DFT (r2SCAN) gives BaAl₄O₇ (space group C2/c) a unit-cell parameter a of 13.19 Å, a b of 9.248 Å, a c-axis length of 5.614 Å, a crystal density of 3.578 g/cm^3, an avg. NN distance rNN of 1.826 Å and a β angle of the conventional unit cell of 104.5 °.